Ca4HgPb2 (No. 166) by DFT (PBEsol) → isotropic shear modulus μ (Hill approximation) 23.49 GPa, Young's modulus (Voigt–Reuss–Hill average) 57.45 GPa, C11 67.28 GPa, C12 19.32 GPa, C13 17.85 GPa, C33 66.30 GPa
TiMnRhGe (No. 216) by BEEF-vdW → isotropic shear modulus μ (Hill approximation) 100.8 GPa, Young's modulus (Voigt–Reuss–Hill average) 258.8 GPa, C11 334.1 GPa, C12 131.7 GPa, C44 100.6 GPa